Simulation summary

[DFT-PBEsol] Y₃Ir₂AgIn₃ in P31m, Zn_Ir center, sublattice concentration 1/6: mean density of states in a window of roughly ±0.4 eV centred on EF = 0.570 states/eV per atom
[DFT-HSE06] AuCoS₂ in P2/c, Pb_Au center, sublattice concentration 1/8: ΔE_sub = 0.71 eV
[DFT-HSE06] HfZr₃TiN₅ in I4mm, F_N center (next to 4 Hf and 2 Zr), sublattice concentration 1/25: ΔE_sub = 1.01 eV
[DFT-PBEsol] YNi₂Cu in R-3m: ΔHf = -0.26 eV per atom
[DFT-PBEsol] Nb₆NiAu in Pm-3, neutral V_Au center, 32-atom supercell: mean density of states in a window of roughly ±0.4 eV centred on EF = 1.157 states/eV per atom
[PET-MAD-S 1.6 (machine-learned potential)] Rh₃CuAl₂ in P4/mmm, neutral V_Rh center (14-fold site), 24-atom supercell, referenced to the pure elements: energy of formation = 2.08 eV
[mBEEF] Hf₂Au₈Zn in Immm, (001) surface plane, thickness t = 19.0 Å (remark: doubtful: it includes the strain energy of another functional's geometry): surface formation energy = 1.36 J/m^2
[DFT-PBEsol] Hf₂TiCrN₄ in I-4m2, (100) surface plane, thickness t = 8.8 Å: E_vac − EF = 2.85 eV